Calculated properties

SiO2(101) (α-cristobalite, 4.9 single silanols/nm²), reaction O-Ti(OMe)3* + H2O → O-Ti(OH)(OMe)2* + MeOH (co-reactant's ligand exchange; following O-H* + Ti(OMe)4 → O-Ti(OMe)3* + MeOH; the grafted Ti is bonded to one O and one OH of the surface), simulation box cross-sectional area: 1.63 nm2
functional: HSE06-D3(BJ)//r²SCAN+rVV10 with a CCSD(T) cluster correction
remark: not checked against measurements
E_ads before reaction (negative = bound): -0.74 eV
energy of reaction ΔEr (reactants and products both separated): 0.18 eV
energy of reaction with all products still adsorbed, relative to the isolated reactants: -0.59 eV
energy change on desorption of the product molecule (adsorbed → gas): 0.77 eV

hydrogen-terminated silicon (110) with one Si-H bond per top-layer atom, etch step (*Si)(*SiH)SiCl2 + HCl(g) → (*Si)SiCl3 + *SiH2 (HCl breaking the Si-Si chain bond; once the site has reacted with 1 HCl), simulation box with 1.25 nm² in-plane area
functional: RPBE//r²SCAN+rVV10
remark: not checked against measurements
E_ads of the reactant (negative if bound): 0.03 eV